First-principles data

Crystal & Theory & Electron barrier from the first layer into the second [eV] & Hole barrier from the first layer into the second [eV] & Calculated first layer's gap [eV] & Calculated second layer's gap [eV] \\
\hline
junction between GaAs and In$_{0.0625}$Al$_{0.9375}$P$_{0.5625}$Sb$_{0.4375}$, (110) orientation, at the in-plane lattice constant of GaAs & HSE06+SOC & -0.221 & -0.034 & 1.304 & 1.050 \\
junction between In$_{0.5}$Al$_{0.5}$As$_{0.625}$P$_{0.375}$ and InAsP (P content 62.5%), (001) orientation, at the in-plane lattice constant of InP & HSE06+SOC & -0.565 & -0.158 & 1.678 & 0.956 \\
junction between InGaSb (In content 75%) and InGaSb (In content 87.5%), (001) orientation, at the in-plane lattice constant of In$_{0.75}$Ga$_{0.25}$Sb & HSE06+SOC & 0.023 & -0.035 & 0.077 & 0.065 \\
junction between HgZnS (Hg content 50%) and ZnSeTe (Te content 6.25%), (110) orientation, at the in-plane lattice constant of Zn$_{0.1875}$Mg$_{0.8125}$S & HSE06+SOC & 1.005 & -0.398 & 1.586 & 2.193 \\